Crystal, Symmetry, Theory, Reflectance dip wavelength [nm], Reflectance at the dip minimum [%]
Zr3RhPt2Al3, P-62m, DFT (r2SCAN), 400, 44
ScAgIn, P-6m2, DFT (r2SCAN), 430, 39
SrZn3As3, P63/m, r²SCAN+rVV10, 660, 15
Ba3YMg4, P4/mmm, DFT (r2SCAN), 630, 47